According to r²SCAN, rhombohedral Y₂Ni₅Zn₁₂ (R3̄m) has a volume-normalised absorption cross-section of a small spherical particle in water over 400–700 nm of 20 μm²/μm³ and a volume-normalised absorption cross-section of a small spherical particle in water over 700–1350 nm of 4.2 μm²/μm³. At the r²SCAN level, Cu6AuZn2 (C2/m) shows a volume-normalised absorption cross-section of a small spherical particle in water over 400–700 nm of 30 μm²/μm³ and a volume-normalised absorption cross-section of a small spherical particle in water over 700–1350 nm of 0.63 μm²/μm³.